Computed values

Formula; System; Theory; Remark; q_IAO(C) in the ground state [e]
SiO2 on the polar faces of 4H-SiC; "C atom (bonded to 3 Si at 1.77 to 1.78 Å; 2.1 Å from the defect's centre; 5.7 Å into the 4H-SiC from the interface at the C face (000-1) of 4H-SiC) (the lower in binding energy of 2 such) at a Si vacancy (charge -3; spin moment 1 μB; 6.4 Å into the 4H-SiC from the interface at the C face (000-1) of 4H-SiC) in a stack"; hybrid DFT (HSE06); one small model of the interface; -1.19